{"formula": "Al2Se3S2", "sg": "Cm, monoclinic", "case": "ε_[010] = -1%, uniaxial", "xc": "HSE06", "calculated lowest direct band-gap energy E_dir [eV]": 2.959, "m_h* (harmonic average over directions) [mₑ]": 1.153, "energy difference ΔE with respect to the unstrained lattice [meV atom⁻¹]": 0.702, "uniaxial normal stress (compression negative) [GPa]": -0.896}
{"formula": "Mg2Cd3S2Te3", "sg": "R3m, rhombohedral", "case": "in the unit cell of Mg2Zn3S2Te3", "xc": "GW (G₀W₀@r²SCAN)", "calculated lowest direct band-gap energy E_dir [eV]": 1.645}
{"formula": "Sb4SSe3Te2", "sg": "R3m, rhombohedral", "case": "-1% (0001) biaxial strain", "xc": "r²SCAN+D3(BJ)", "calculated lowest direct band-gap energy E_dir [eV]": 0.509}
{"formula": "ZrSe3", "sg": "P21/m", "case": "+0.75% shear strain between [010] and [100]", "xc": "rev-vdW-DF2", "remark": "doubtful: the gap is so narrow that the bands may be crossed or inverted", "calculated lowest direct band-gap energy E_dir [eV]": 0.447}
{"formula": "MgCd3Se3Te", "sg": "Amm2, orthorhombic", "case": "in the unit cell of MgZn3Se3Te", "xc": "HSE06", "remark": "doubtful: a control may not isolate what it is meant to, or may not be quite as described", "calculated lowest direct band-gap energy E_dir [eV]": 1.784, "m_h* (harmonic average over directions) [mₑ]": 0.318}
{"formula": "Pb3SeTe2", "sg": "P-3m1, trigonal", "xc": "SCAN", "calculated lowest direct band-gap energy E_dir [eV]": 0.814}
{"formula": "Ga4BAs3Sb2", "sg": "Cm", "xc": "optB88-vdW", "calculated lowest direct band-gap energy E_dir [eV]": 0.312}
{"formula": "scheelite-type LuVO4", "sg": "I41/a", "xc": "HSE06", "calculated lowest direct band-gap energy E_dir [eV]": 4.137, "measured": "LuVO4 (I41/amd): band gap 3.8 eV (single crystal)"}